Simulation summary

compound  space group  system  observed  functional  remark  result
Ir5W  Cmmm, orthorhombic  -  -  DFT-PBEsol  -  lowest optical phonon at the zone centre (negative if imaginary) 106.2 cm⁻¹
Cr3Sr2As2O2  I-4m2, tetragonal  under biaxial strain of -1% in the (001) plane  -  HSEsol  -  volume 16.4 Å³/atom
Pt2AlSi2  C2/m, monoclinic  -  -  AM05  -  volume 15.9 Å³/atom
MgTe  F-43m  +0.8% biaxial strain in the (001) plane  unstrained MgTe (phase not stated): zone-centre TO phonon 235 cm⁻¹ (300 K, Raman spectroscopy)  DFT-PBEsol  without LO-TO splitting  top optical phonon 239 cm-1
TiSc2CaO6  R3, rhombohedral  -  -  MS-PBEl  -  volume 12.3 Å³/atom
Ti2CSb  P63/mmc, hexagonal  -  -  DFT-HSE06  -  calculated band gap 0.00 eV
AlBN2  R3m, rhombohedral  at 6 GPa  -  DFT-PBEsol  -  lowest optical phonon at the zone centre (negative if imaginary) 301.0 cm⁻¹; mean electronic relative permittivity 4.802; long-wavelength refractive index (mean over directions) 2.191; birefringence (extraordinary less ordinary index) -0.007
Cu7Si  Fm-3m, cubic  -0.5% [110] uniaxial strain  -  DFT-PBEsol  -  lowest optical phonon at the zone centre (negative if imaginary) 87.07 cm⁻¹
PtPdSe4  P21/c  -  -  rVV10  without LO-TO splitting  top optical phonon 239 cm-1
AlGa2AsS3  Cm, monoclinic  -  -  PET-OMAD-S (machine-learned potential)  -  bulk modulus 37 GPa
RhScLiAs  F-43m, cubic  -  -  DFT-PBEsol  without LO-TO splitting  top optical phonon 387 cm-1
ordered SrS0.75Se0.25  Pm-3m, cubic  -  -  DFT-HSE06  -  calculated smallest direct gap 3.362 eV